DFT results

At the PET-MAD-S 1.6 (machine-learned potential) level, orthorhombic BaAg2TiSe4 (#23) ((010) biaxial strain, ε = -2%) shows a volume per atom of 27 A^3/atom.
According to PBE, cubic Ta2MoCd (#225) (remark: doubtful) has a DOS(EF) of 0.183 states/eV per atom and an average band velocity magnitude at EF of 2.256 10⁵ m/s.